DFT results

HSE06 run on Hf2Nb2C3 (P-1), neutral native Nb interstitial (Nb(i)), 35-atom simulation cell finished: average DOS within approximately ±0.4 eV of the Fermi level = 0.281 states/eV per atom
HSE06+D3(BJ) run on NbTeI3 (P2/c), 2D slab, 2-layer-thick film finished: IP = 5.61 eV
r2SCAN run on Ca2Pt4NiGe3 (P-4m2), neutral vacant Ca site (Va(Ca)), 30-atom simulation cell finished: average DOS within approximately ±0.4 eV of the Fermi level = 0.617 states/eV per atom
PBEsol run on CdHg4As2I4 (P21) finished: a = 7.972 angstrom, cell parameter along the b axis = 12.92 angstrom, unit-cell parameter c = 8.084 angstrom